Computed values

We ran HISS on oxygen vacancy near the a-ZrO2/a-Al2O3 interface (layer: amorphous Al2O3, distance from interface 2: 5.2 Å, bonded atoms: 3 Al) (remark: one site in one model; shallow levels aren't counted; a lower structure may be missing) and found that its stable charge with the Fermi level at the VBM of amorphous ZrO2 is 2 e and its stable charge with the Fermi level at the CBM of amorphous ZrO2 is 0.00 e.